Computed values

delafossite InCuO2, +1.2% shear deformation between [0001] and [1-100] | DFT-HSE06 | computed Eg^dir: 2.647 eV | energy difference ΔE with respect to the unstrained lattice: 0.118 meV atom⁻¹ | shearing stress (τ): 0.230 GPa
RaPbTeO6 (P312) | HISS | computed Eg^dir: 3.996 eV
GaInSTe2 (Cc, no. 9) | TPSSh | computed Eg^dir: 2.021 eV
ordered ZnAl0.75Ga0.25AsO (P1, no. 1) | DFT-HSE06 | computed Eg^dir: 1.497 eV | hole effective mass mh* harmonically averaged over directions: 0.696 mₑ
HgLi2SiS2Se2 (C2, no. 5) | B3LYP+SOC | computed Eg^dir: 2.701 eV
Ba3P2O2Se6 (P-3m1, no. 164), under biaxial strain of +1.5% in the (0001) plane, other dimensions fixed | v2-sregTM | computed Eg^dir: 1.289 eV
Al3Ga2InAs6 (P3m1, no. 156), +4.5% (0001) biaxial strain | DD-r2SCANH | computed Eg^dir: 0.890 eV
ordered MgGe0.5Si0.5N2 (I-4, no. 82) | r2SCAN+D3(BJ)-ATM | computed Eg^dir: 4.203 eV
Ge3SeTe2 (P3m1), +2.4% biaxial strain in the (0001) plane, other dimensions held | DFT-HSE06 | computed Eg^dir: 1.061 eV | energy difference ΔE with respect to the unstrained lattice: 10.71 meV atom⁻¹ | average in-plane stress (σxx + σyy)/2 (tensile > 0): 2.611 GPa
AgBa2As (R-3m, no. 166), fixed Ba2AgP cell | DFT-HSE06 | computed Eg^dir: 1.123 eV
ordered Cs0.5Na0.5MgAs (P4mm, no. 99) | r2SCAN+D4 | computed Eg^dir: 1.312 eV
α-WCl6 | HSE06+D3 | computed Eg^dir: 2.868 eV